First-principles data

Within LDA+U, P(Al) in CuAl2O4 (space group I41/amd, tetragonal) (1 out of 8) is found to have an electronic DOS in a window of about ±0.4 eV centered on the Fermi energy of 0.172 states/eV per atom, a degree of spin polarisation around EF of -98.71 %, a total spin magnetic moment of the cell of 1.999 μB and a largest local magnetic moment (spin contribution) of 0.416 μB.